{"formula": "V3C2F", "sg": "P-4m2", "case": "+1.2% biaxial strain in the (001) plane", "xc": "PBE", "density of electronic states g(E) within roughly 0.2 eV on either side of the Fermi level [states/eV per atom]": 0.860, "spin polarization near the Fermi level [%]": 26.41, "largest local magnetic moment (spin contribution) [μB]": 0.708, "energy difference ΔE with respect to the unstrained lattice [meV atom⁻¹]": 2.938, "average in-plane stress (tensile positive) [GPa]": 3.630}
{"formula": "In4Al2B2Sb3As5", "sg": "C2, no. 5", "xc": "HSE06", "calculated minimum direct band gap [eV]": 0.564}
{"formula": "CdZn5STe5", "sg": "P3m1, no. 156", "xc": "LDA", "calculated E_g [eV]": 0.29}
{"formula": "Sc3GaO6", "sg": "R3, no. 146", "case": "under 20 GPa pressure", "xc": "PBE0", "calculated minimum direct band gap [eV]": 6.901}
{"formula": "Na3As-type trilithium phosphide", "xc": "PBE", "calculated E_g [eV]": 0.70}
{"formula": "cesium sodium scandium chloride", "sg": "P4/mmm, no. 123", "case": "under 8 GPa pressure", "xc": "r2SCAN", "mean atomic volume [Å^3/atom]": 23.8}
{"formula": "NaMgAlO3", "sg": "C2/c, no. 15", "xc": "r2SCAN", "calculated E_g [eV]": 3.36}
{"formula": "InAlO3", "sg": "R32", "xc": "LDA", "mean atomic volume [Å^3/atom]": 10.4}
{"formula": "SnBi", "sg": "I-4m2, no. 119", "case": "+2.4% isotropic strain within the (100) plane", "xc": "PBEsol", "c-axis length [angstrom]": 3.314, "density [g/cm3]": 9.018, "mean NN distance [angstrom]": 3.144, "minimum first-shell distance around Bi [angstrom]": 3.144, "largest Bi–ligand distance in the first coordination shell [angstrom]": 3.314, "lattice strain perpendicular to the (100) planes [%]": -3.997}
{"formula": "In6P5As", "sg": "C222, no. 21", "xc": "PBE0@PBE", "calculated E_g [eV]": 1.63}
{"formula": "LiZnAlF6", "sg": "P312", "xc": "PBEsol", "low-frequency dielectric constant": 6.8}
{"formula": "TaNbCo6", "sg": "P-6m2, no. 187", "xc": "PET-OMat-S (machine-learned potential)", "mean atomic volume [Å^3/atom]": 12.0}
{"formula": "BiCuSeO", "sg": "P4/nmm, no. 129", "case": "under 2.5 GPa pressure", "xc": "PET-OMat-S (machine-learned potential)", "mean atomic volume [Å^3/atom]": 17.2}
{"formula": "lead hafnium oxide", "sg": "Pnma, no. 62", "xc": "PBE", "density [g/cm3]": 10.20, "mean NN distance [angstrom]": 2.196, "cell parameter a [angstrom]": 5.851, "lattice constant b [angstrom]": 8.259, "c-axis length [angstrom]": 5.843, "smallest separation between any lead atom and another atom [angstrom]": 2.591}
{"formula": "Au4Cu2Pd3Sb3", "sg": "P3m1, no. 156", "xc": "PBE", "E_form [eV/atom]": 0.08}
{"formula": "NiCo2TiAl2", "sg": "P-4m2, no. 115", "xc": "SevenNet-0 (machine-learned potential)", "E_form [eV/atom]": -0.04}